Relaxed structures from a DFT study of these cases:
- a Si vacancy with added H near the interface of pseudomorphic Si0.75Ge0.25 on Si(001)
- a Si vacancy near the interface of pseudomorphic Si0.75Ge0.25 on Si(001)

They can include metastable forms and reference structures, such as a clean host or a free molecule. Learned potentials proposed many of the starting structures, and made any amorphous part.

A periodic cell (Ge30HSi209, net moment 1 μB), relaxed in r2SCAN:
240
Lattice="12.174 0 0 0 12.174 0 0 0 32.9198" pbc="T T T"
Si 7.932 0.585 0.704
Si 11.576 1.844 0.705
Si 3.049 3.02 0.721
Si 6.691 4.273 0.701
Ge 10.355 5.463 0.727
Si 1.84 6.673 0.713
Si 5.482 7.913 0.712
Ge 9.135 9.123 0.723
Ge 0.642 10.3 0.7
Si 4.283 11.553 0.723
Ge 0.034 0.016 2.102
Si 3.678 1.201 2.092
Ge 7.325 2.429 2.099
Si 10.983 3.621 2.121
Si 2.422 4.841 2.07
Si 6.121 6.096 2.065
Si 9.768 7.298 2.133
Si 1.246 8.466 2.114
Si 4.875 9.724 2.095
Si 8.5 10.962 2.107
Ge 4.267 5.479 3.448
Si 7.929 6.692 3.449
Si 1.889 0.593 3.484
Si 5.487 1.776 3.479
Si 9.18 3.007 3.495
Si 0.623 4.265 3.473
Si 11.603 7.879 3.491
Si 3.059 9.111 3.471
Si 6.693 10.331 3.471
Ge 10.343 11.541 3.521
Si 7.319 8.496 4.806
Si 2.489 10.943 4.833
Si 9.746 1.216 4.91
Ge 1.244 2.427 4.879
Ge 4.891 3.61 4.89
Ge 8.555 4.861 4.868
Si 0.03 6.066 4.876
Si 3.638 7.299 4.854
Si 11.018 9.684 4.866
Si 6.109 12.148 4.855
Si 7.911 0.6 6.24
Si 1.856 6.663 6.248
Ge 5.506 7.856 6.221
Ge 9.163 9.058 6.217
Si 4.281 11.567 6.211
Si 11.573 1.803 6.27
Si 3.06 3.039 6.308
Si 6.73 4.232 6.275
Si 10.406 5.449 6.266
Ge 0.68 10.325 6.273
Si 0.035 0.009 7.648
Si 3.668 1.179 7.607
Si 7.328 2.407 7.619
Si 10.998 3.627 7.634
Si 6.111 6.03 7.646
Si 9.752 7.235 7.638
Ge 4.909 9.744 7.631
Ge 8.557 10.934 7.646
Si 2.467 4.873 7.661
Si 1.295 8.454 7.658
Si 5.492 1.78 8.949
Si 1.863 0.599 9.005
Si 9.166 2.999 8.975
Si 0.639 4.251 9.016
Si 4.31 5.43 9.039
Si 7.931 6.638 8.997
Ge 11.593 7.9 9.016
Si 6.728 10.294 9.044
Si 10.407 11.564 9.02
Ge 3.121 9.055 9.123
Si 4.869 3.554 10.33
Si 8.539 4.809 10.32
Si 9.753 1.195 10.365
Si 1.274 2.432 10.37
Si 0.063 6.068 10.401
Si 11.003 9.766 10.401
Si 2.419 10.951 10.393
Ge 6.138 12.159 10.381
Ge 7.335 8.45 10.461
Ge 3.867 7.183 10.63
Si 6.726 4.11 11.626
Ge 11.598 1.797 11.748
Ge 10.33 5.517 11.739
Si 7.969 0.599 11.777
Si 3.066 3.034 11.765
Si 1.85 6.663 11.818
Si 9.191 9.184 11.756
Si 0.633 10.341 11.779
Ge 4.251 11.551 11.776
Si 5.78 7.734 12.183
H 6.272 5.251 12.461
Si 7.324 2.41 13.109
Si 9.641 7.353 13.115
Si 1.228 8.515 13.133
Si 3.618 1.22 13.156
Ge 10.952 3.665 13.171
Si 2.467 4.854 13.161
Ge 4.905 9.698 13.232
Si 8.531 10.963 13.154
Si 0.011 12.137 13.163
Si 7.614 6.886 14.257
Si 1.818 0.587 14.522
Ge 5.462 1.869 14.521
Si 9.055 3.122 14.508
Si 0.639 4.268 14.522
Ge 11.508 7.958 14.5
Si 10.338 11.59 14.513
Si 4.217 5.526 14.569
Si 2.999 9.126 14.565
Si 6.715 10.443 14.582
Si 8.336 5.017 15.715
Si 6.063 0.046 15.941
Ge 9.688 1.27 15.895
Ge 1.208 2.432 15.915
Si 4.843 3.72 15.904
Ge 12.153 6.089 15.909
Si 3.614 7.323 15.925
Si 7.266 8.571 15.869
Si 10.919 9.796 15.912
Si 2.41 10.961 15.907
Si 6.668 4.32 17.238
Si 10.204 5.521 17.176
Si 7.865 0.641 17.306
Si 11.524 1.858 17.3
Si 3.049 3.074 17.289
Si 1.809 6.727 17.31
Si 5.454 7.954 17.258
Si 9.096 9.152 17.251
Si 0.578 10.381 17.272
Si 4.23 11.584 17.272
Si 12.14 0.026 18.643
Si 3.634 1.238 18.64
Si 7.278 2.493 18.624
Si 10.873 3.711 18.588
Si 2.413 4.892 18.646
Si 6.058 6.126 18.623
Si 9.7 7.326 18.609
Si 1.184 8.558 18.645
Si 4.842 9.764 18.636
Si 8.485 10.972 18.632
Si 1.799 0.636 19.996
Si 5.46 1.86 19.992
Si 9.098 3.074 19.996
Si 0.55 4.298 19.964
Si 4.241 5.507 19.998
Si 7.884 6.724 19.989
Si 11.527 7.93 19.986
Si 3.017 9.159 20
Si 6.667 10.368 20.001
Si 10.315 11.578 19.996
Si 1.174 2.469 21.338
Si 6.07 0.03 21.354
Si 9.711 1.239 21.351
Si 4.847 3.679 21.359
Si 8.496 4.899 21.358
Si 12.147 6.111 21.352
Si 3.63 7.33 21.36
Si 7.281 8.543 21.361
Si 10.926 9.754 21.357
Si 2.412 10.984 21.36
Si 7.894 0.627 22.721
Si 11.54 1.843 22.714
Si 3.01 3.069 22.705
Si 6.676 4.28 22.722
Si 10.326 5.497 22.719
Si 1.803 6.714 22.716
Si 5.458 7.931 22.723
Si 9.107 9.146 22.725
Si 0.585 10.362 22.716
Si 4.243 11.59 22.716
Si 12.154 0.016 24.078
Si 3.628 1.242 24.073
Si 7.288 2.452 24.082
Si 10.938 3.668 24.081
Si 2.415 4.888 24.08
Si 6.07 6.104 24.085
Si 9.724 7.319 24.086
Si 1.199 8.538 24.081
Si 4.855 9.761 24.08
Si 8.506 10.974 24.085
Si 1.81 0.621 25.44
Si 5.46 1.839 25.438
Si 9.117 3.053 25.446
Si 0.594 4.272 25.443
Si 4.246 5.488 25.442
Si 7.901 6.704 25.447
Si 11.552 7.924 25.447
Si 3.031 9.144 25.44
Si 6.682 10.36 25.446
Si 10.335 11.577 25.447
Si 6.073 0.012 26.804
Si 9.73 1.228 26.811
Si 1.208 2.446 26.807
Si 4.86 3.661 26.805
Si 8.511 4.876 26.81
Si 12.164 6.096 26.809
Si 3.643 7.316 26.802
Si 7.298 8.531 26.807
Si 10.949 9.75 26.809
Si 2.426 10.969 26.803
Si 7.902 0.613 28.169
Si 11.562 1.833 28.173
Si 3.04 3.047 28.169
Si 6.687 4.26 28.171
Si 10.34 5.478 28.171
Si 1.823 6.701 28.167
Si 5.474 7.914 28.164
Si 9.126 9.136 28.171
Si 0.606 10.353 28.168
Si 4.253 11.571 28.17
Si 0.005 0.004 29.531
Si 3.653 1.223 29.537
Si 7.299 2.434 29.537
Si 10.956 3.655 29.541
Si 2.436 4.875 29.53
Si 6.079 6.086 29.53
Si 9.734 7.304 29.529
Si 1.221 8.527 29.531
Si 4.872 9.739 29.524
Si 8.52 10.963 29.534
Si 1.831 0.606 30.899
Si 5.479 1.821 30.909
Si 9.128 3.035 30.899
Si 0.619 4.26 30.896
Si 4.26 5.475 30.902
Si 7.906 6.691 30.889
Si 11.567 7.905 30.883
Si 3.057 9.122 30.892
Si 6.695 10.345 30.893
Si 10.354 11.57 30.891
Si 8.503 4.861 32.248
Si 7.285 8.51 32.249
Si 10.963 9.732 32.229
Si 2.482 10.955 32.247
Si 9.751 1.214 32.27
Si 1.228 2.432 32.263
Si 4.865 3.648 32.272
Si 0.025 6.091 32.252
Si 3.658 7.299 32.27
Si 6.099 12.164 32.269

A periodic cell (Ge30HSi209, net moment 1 μB), relaxed in r2SCAN:
240
Lattice="12.174 0 0 0 12.174 0 0 0 32.9198" pbc="T T T"
Si 7.912 0.605 0.688
Si 11.562 1.858 0.692
Si 3.037 3.036 0.712
Si 6.679 4.292 0.692
Ge 10.344 5.482 0.715
Si 1.828 6.687 0.711
Si 5.469 7.929 0.71
Ge 9.12 9.14 0.715
Ge 0.628 10.312 0.691
Si 4.269 11.568 0.717
Ge 0.01 0.03 2.085
Si 3.658 1.219 2.08
Ge 7.309 2.45 2.084
Si 10.969 3.64 2.103
Si 2.406 4.853 2.064
Si 6.105 6.113 2.06
Si 9.75 7.315 2.121
Si 1.228 8.484 2.108
Si 4.856 9.742 2.091
Si 8.47 10.985 2.086
Ge 4.247 5.501 3.442
Si 7.912 6.717 3.441
Si 1.86 0.614 3.463
Si 5.467 1.806 3.46
Si 9.165 3.041 3.474
Si 0.602 4.277 3.462
Si 11.58 7.901 3.478
Si 3.036 9.139 3.467
Si 6.671 10.358 3.462
Ge 10.303 11.576 3.492
Si 6.087 0.012 4.834
Si 3.609 7.324 4.844
Si 7.298 8.524 4.795
Si 10.967 9.721 4.825
Si 2.457 10.979 4.82
Si 9.726 1.256 4.886
Ge 1.208 2.434 4.869
Ge 4.864 3.631 4.88
Ge 8.533 4.885 4.856
Si 0.004 6.082 4.856
Si 7.892 0.655 6.207
Si 1.818 6.689 6.228
Ge 5.478 7.893 6.203
Ge 9.139 9.086 6.209
Ge 0.606 10.383 6.22
Si 4.253 11.626 6.187
Si 11.537 1.825 6.275
Si 3.023 3.054 6.287
Si 6.706 4.258 6.26
Si 10.386 5.468 6.254
Si 3.65 1.226 7.617
Si 7.305 2.443 7.615
Si 10.966 3.653 7.639
Si 2.42 4.882 7.63
Si 6.079 6.06 7.619
Si 9.73 7.25 7.625
Si 1.188 8.512 7.57
Ge 4.875 9.803 7.583
Ge 8.55 11.001 7.597
Si 12.171 0.033 7.663
Si 1.835 0.646 9.007
Si 5.476 1.858 8.968
Si 9.132 3.026 8.986
Si 0.608 4.275 9.021
Si 4.258 5.456 8.982
Si 7.903 6.654 8.969
Ge 11.561 7.913 9.021
Ge 2.981 9.178 8.964
Si 6.712 10.398 8.961
Si 10.37 11.571 9.043
Si 8.492 4.839 10.342
Ge 3.615 7.305 10.348
Ge 7.315 8.552 10.309
Ge 6.114 0.04 10.376
Si 9.736 1.221 10.38
Si 1.269 2.475 10.385
Si 4.876 3.652 10.369
Si 0.026 6.077 10.423
Si 10.931 9.743 10.436
Si 2.368 10.991 10.381
Si 6.718 4.194 11.705
Si 5.463 7.959 11.66
Si 7.952 0.624 11.792
Ge 11.602 1.805 11.757
Si 3.082 3.082 11.778
Ge 10.295 5.509 11.756
Si 1.84 6.672 11.812
Si 9.092 9.125 11.794
Si 0.594 10.333 11.778
Ge 4.22 11.579 11.764
H 5.893 6.729 12.371
Si 7.355 2.465 13.136
Si 1.166 8.494 13.135
Si 3.636 1.25 13.152
Ge 11.036 3.688 13.189
Si 2.697 4.948 13.181
Si 9.443 7.244 13.17
Ge 4.849 9.693 13.178
Si 8.508 10.954 13.155
Si 0.01 12.133 13.168
Si 1.842 0.573 14.514
Ge 5.505 1.836 14.538
Si 9.141 3.088 14.546
Si 0.789 4.306 14.509
Ge 11.414 7.891 14.493
Si 10.342 11.544 14.515
Si 4.646 5.582 14.574
Si 7.535 6.554 14.573
Si 2.981 9.074 14.555
Si 6.707 10.33 14.555
Ge 9.726 1.217 15.907
Ge 1.257 2.429 15.906
Si 4.925 3.693 15.94
Si 8.478 4.873 15.923
Ge 0.02 6.069 15.914
Si 3.701 7.288 15.913
Si 7.264 8.485 15.911
Si 10.918 9.749 15.913
Si 2.43 10.931 15.896
Si 6.086 12.14 15.923
Si 7.885 0.583 17.303
Si 11.571 1.83 17.298
Si 3.094 3.064 17.293
Si 6.72 4.23 17.34
Si 10.322 5.461 17.28
Si 1.871 6.697 17.29
Si 5.465 7.946 17.32
Si 9.109 9.105 17.268
Si 0.597 10.343 17.259
Si 4.249 11.552 17.273
Si 3.668 1.215 18.638
Si 9.741 7.296 18.638
Si 1.23 8.528 18.633
Si 8.509 10.932 18.646
Si 0.002 12.166 18.638
Si 7.31 2.404 18.683
Si 10.945 3.646 18.651
Si 2.446 4.87 18.655
Si 6.089 6.091 18.651
Si 4.859 9.758 18.674
Si 1.831 0.61 19.995
Si 5.477 1.811 20.027
Si 9.136 3.026 20.026
Si 0.606 4.261 20.002
Si 4.267 5.48 20.018
Si 7.916 6.695 20.011
Si 11.574 7.908 19.993
Si 3.035 9.139 20.02
Si 6.694 10.347 20.024
Si 10.346 11.553 19.996
Si 9.745 1.2 21.375
Si 1.217 2.432 21.361
Si 4.87 3.649 21.374
Si 8.522 4.865 21.37
Si 0.002 6.087 21.364
Si 3.65 7.307 21.373
Si 7.305 8.517 21.375
Si 10.959 9.732 21.36
Si 2.432 10.965 21.374
Si 6.09 12.168 21.388
Si 7.918 0.604 22.739
Si 11.57 1.819 22.729
Si 3.039 3.043 22.728
Si 6.697 4.257 22.732
Si 10.35 5.477 22.726
Si 1.824 6.696 22.73
Si 5.477 7.911 22.733
Si 9.134 9.128 22.729
Si 0.605 10.35 22.729
Si 4.258 11.563 22.738
Si 3.65 1.219 24.092
Si 7.308 2.433 24.094
Si 10.958 3.65 24.087
Si 2.432 4.868 24.09
Si 6.086 6.084 24.091
Si 9.741 7.302 24.09
Si 1.215 8.523 24.089
Si 4.869 9.736 24.095
Si 8.525 10.952 24.096
Si 0 12.172 24.095
Si 5.478 1.825 25.45
Si 4.259 5.476 25.449
Si 7.914 6.694 25.45
Si 1.826 0.61 25.453
Si 9.133 3.043 25.451
Si 0.607 4.261 25.451
Si 11.565 7.914 25.451
Si 3.041 9.131 25.451
Si 6.696 10.345 25.452
Si 10.348 11.566 25.457
Si 6.085 -0.001 26.811
Si 9.739 1.219 26.817
Si 1.216 2.438 26.813
Si 4.869 3.651 26.809
Si 8.52 4.867 26.812
Si 12.172 6.087 26.813
Si 3.65 7.304 26.808
Si 7.306 8.519 26.811
Si 10.958 9.739 26.814
Si 2.436 10.958 26.811
Si 7.908 0.61 28.172
Si 11.566 1.831 28.176
Si 3.045 3.046 28.172
Si 6.692 4.259 28.172
Si 10.345 5.477 28.172
Si 1.826 6.698 28.17
Si 5.478 7.91 28.165
Si 9.13 9.133 28.173
Si 0.611 10.35 28.171
Si 4.259 11.567 28.174
Si 0.004 0.003 29.532
Si 3.652 1.222 29.535
Si 7.297 2.434 29.535
Si 10.955 3.656 29.54
Si 2.436 4.874 29.531
Si 6.079 6.085 29.53
Si 9.733 7.303 29.529
Si 1.221 8.526 29.531
Si 4.872 9.736 29.525
Si 8.52 10.961 29.534
Si 1.828 0.612 30.896
Si 5.473 1.83 30.904
Si 9.123 3.043 30.894
Si 0.615 4.267 30.893
Si 4.256 5.482 30.9
Si 7.902 6.699 30.886
Si 11.563 7.911 30.88
Si 3.053 9.127 30.891
Si 6.691 10.351 30.89
Si 10.35 11.576 30.888
Si 8.495 4.871 32.241
Si 0.019 6.101 32.247
Si 7.275 8.518 32.245
Si 10.952 9.738 32.223
Si 2.472 10.962 32.242
Si 6.085 0 32.26
Si 9.74 1.222 32.26
Si 1.219 2.441 32.256
Si 4.856 3.657 32.266
Si 3.649 7.306 32.269

A periodic cell (Ge30HSi209, charge -3), relaxed in r2SCAN:
240
Lattice="12.174 0 0 0 12.174 0 0 0 32.9198" pbc="T T T"
Si 7.928 0.578 0.707
Si 11.571 1.838 0.71
Si 3.046 3.013 0.725
Si 6.686 4.266 0.706
Ge 10.348 5.454 0.735
Si 1.834 6.666 0.72
Si 5.477 7.906 0.717
Ge 9.129 9.115 0.726
Ge 0.637 10.292 0.704
Si 4.279 11.547 0.726
Ge 0.026 0.006 2.108
Si 3.672 1.192 2.098
Ge 7.318 2.418 2.106
Si 10.972 3.607 2.132
Si 2.414 4.83 2.075
Si 6.112 6.086 2.071
Si 9.755 7.289 2.141
Si 1.235 8.457 2.123
Si 4.865 9.716 2.1
Si 8.489 10.951 2.113
Si 1.886 0.577 3.489
Si 5.48 1.762 3.49
Si 9.17 2.99 3.511
Si 0.614 4.252 3.479
Ge 4.258 5.468 3.457
Si 7.917 6.68 3.46
Si 11.59 7.868 3.5
Si 3.05 9.1 3.48
Si 6.683 10.318 3.48
Ge 10.332 11.528 3.528
Si 7.302 8.483 4.818
Si 2.482 10.927 4.845
Si 9.728 1.191 4.929
Ge 1.233 2.407 4.882
Ge 4.881 3.596 4.9
Ge 8.539 4.845 4.881
Si 0.015 6.051 4.881
Si 3.625 7.287 4.865
Si 11 9.671 4.876
Si 6.097 12.132 4.868
Ge 5.491 7.841 6.241
Ge 9.143 9.047 6.231
Si 4.277 11.542 6.232
Si 7.894 0.564 6.268
Si 11.564 1.783 6.276
Si 3.046 3.019 6.313
Si 6.715 4.219 6.296
Si 10.391 5.439 6.277
Si 1.838 6.648 6.253
Ge 0.666 10.308 6.277
Si 3.658 1.161 7.615
Si 7.313 2.384 7.632
Si 10.992 3.609 7.633
Si 9.718 7.22 7.65
Si 2.454 4.855 7.66
Si 6.091 6.013 7.671
Si 1.275 8.439 7.663
Ge 4.899 9.72 7.668
Ge 8.515 10.891 7.699
Si 0.022 12.162 7.66
Si 1.856 0.579 9.017
Si 5.48 1.749 8.967
Si 9.164 2.977 8.973
Si 0.626 4.24 9.017
Si 7.901 6.643 9.028
Ge 11.563 7.892 9.012
Si 10.392 11.54 9.03
Si 4.273 5.43 9.052
Ge 3.095 9.013 9.137
Si 6.712 10.188 9.134
Si 4.85 3.542 10.326
Si 8.539 4.793 10.301
Si 9.747 1.178 10.367
Si 1.27 2.421 10.37
Si 0.019 6.058 10.391
Si 10.966 9.743 10.418
Si 2.41 10.923 10.4
Ge 6.129 12.114 10.394
Ge 7.201 8.308 10.637
Ge 3.857 7.17 10.673
Si 6.735 4.09 11.588
Ge 11.592 1.793 11.748
Ge 10.304 5.521 11.743
Si 7.963 0.59 11.781
Si 3.058 3.022 11.772
Si 1.805 6.649 11.781
Si 9.145 9.151 11.764
Si 0.616 10.326 11.78
Ge 4.259 11.463 11.804
H 6.32 5.283 12.391
Si 5.652 7.358 12.578
Si 3.631 1.186 13.143
Si 7.332 2.415 13.104
Si 1.252 8.512 13.13
Ge 10.948 3.669 13.164
Si 2.44 4.866 13.151
Si 9.688 7.367 13.152
Si 8.531 10.953 13.155
Si 0.011 12.133 13.161
Ge 4.92 9.585 13.279
Si 4.306 5.757 14.285
Si 7.699 6.895 14.294
Si 1.819 0.602 14.513
Ge 5.46 1.906 14.505
Si 9.06 3.136 14.509
Si 0.633 4.28 14.51
Ge 11.552 7.972 14.503
Si 10.34 11.591 14.511
Si 2.985 9.161 14.592
Si 6.722 10.438 14.585
Si 4.876 3.885 15.741
Si 8.392 5.044 15.734
Si 6.071 0.07 15.921
Ge 9.701 1.28 15.886
Ge 1.22 2.455 15.9
Ge 0.002 6.101 15.913
Si 3.614 7.332 15.895
Si 7.318 8.585 15.886
Si 10.934 9.804 15.915
Si 2.402 10.996 15.915
Si 3.107 3.16 17.189
Si 6.672 4.357 17.189
Si 10.24 5.531 17.189
Si 5.465 7.971 17.225
Si 7.872 0.658 17.295
Si 11.542 1.875 17.293
Si 1.835 6.741 17.302
Si 9.118 9.179 17.274
Si 0.581 10.405 17.278
Si 4.242 11.613 17.258
Si 12.151 0.05 18.643
Si 3.66 1.307 18.577
Si 7.277 2.524 18.59
Si 10.897 3.724 18.592
Si 2.433 4.906 18.627
Si 6.071 6.149 18.599
Si 9.722 7.341 18.613
Si 1.2 8.572 18.633
Si 4.855 9.78 18.613
Si 8.503 11.002 18.638
Si 1.829 0.68 19.959
Si 5.471 1.885 19.969
Si 9.101 3.095 19.976
Si 0.577 4.309 19.956
Si 4.259 5.524 19.981
Si 7.894 6.74 19.977
Si 11.548 7.946 19.983
Si 3.033 9.179 19.985
Si 6.676 10.386 19.988
Si 10.327 11.608 20
Si 6.075 0.049 21.336
Si 9.715 1.265 21.346
Si 1.19 2.485 21.332
Si 4.859 3.697 21.346
Si 8.505 4.914 21.346
Si 12.165 6.124 21.344
Si 3.642 7.346 21.345
Si 7.289 8.559 21.35
Si 10.938 9.772 21.349
Si 2.43 11.016 21.331
Si 7.898 0.642 22.711
Si 11.55 1.861 22.706
Si 3.024 3.085 22.698
Si 6.686 4.293 22.714
Si 10.339 5.51 22.707
Si 1.819 6.729 22.708
Si 5.468 7.945 22.713
Si 9.117 9.16 22.715
Si 0.603 10.387 22.696
Si 4.253 11.608 22.704
Si 12.161 0.03 24.068
Si 3.636 1.254 24.066
Si 7.293 2.463 24.077
Si 10.947 3.682 24.074
Si 2.425 4.901 24.074
Si 6.077 6.116 24.077
Si 9.731 7.331 24.075
Si 1.211 8.557 24.066
Si 4.86 9.774 24.069
Si 8.51 10.986 24.075
Si 1.817 0.632 25.433
Si 5.465 1.848 25.435
Si 9.124 3.062 25.439
Si 0.602 4.284 25.439
Si 4.254 5.498 25.439
Si 7.909 6.713 25.441
Si 11.562 7.937 25.434
Si 3.038 9.155 25.433
Si 6.687 10.369 25.439
Si 10.341 11.587 25.437
Si 6.076 0.018 26.801
Si 9.734 1.234 26.805
Si 1.212 2.454 26.803
Si 4.862 3.669 26.803
Si 8.514 4.882 26.804
Si 12.168 6.107 26.802
Si 3.646 7.324 26.797
Si 7.3 8.538 26.802
Si 10.952 9.757 26.801
Si 2.428 10.978 26.799
Si 7.907 0.617 28.165
Si 11.564 1.837 28.169
Si 3.043 3.052 28.168
Si 6.691 4.264 28.169
Si 10.344 5.483 28.166
Si 1.826 6.707 28.165
Si 5.477 7.918 28.162
Si 9.129 9.14 28.167
Si 0.608 10.358 28.164
Si 4.255 11.575 28.168
Si 0.003 0.007 29.53
Si 3.652 1.224 29.537
Si 7.299 2.435 29.535
Si 10.955 3.657 29.539
Si 2.435 4.877 29.53
Si 6.078 6.087 29.53
Si 9.732 7.305 29.527
Si 1.219 8.529 29.53
Si 4.87 9.74 29.524
Si 8.52 10.964 29.532
Si 1.83 0.605 30.9
Si 5.48 1.82 30.909
Si 9.128 3.034 30.9
Si 0.617 4.258 30.898
Si 4.259 5.473 30.904
Si 7.905 6.69 30.89
Si 11.566 7.901 30.884
Si 3.055 9.121 30.894
Si 6.695 10.344 30.893
Si 10.353 11.569 30.892
Si 7.279 8.506 32.25
Si 10.957 9.727 32.229
Si 2.477 10.953 32.249
Si 9.747 1.21 32.271
Si 1.223 2.429 32.266
Si 4.861 3.643 32.274
Si 8.497 4.856 32.25
Si 0.019 6.085 32.257
Si 3.652 7.295 32.275
Si 6.096 12.16 32.27
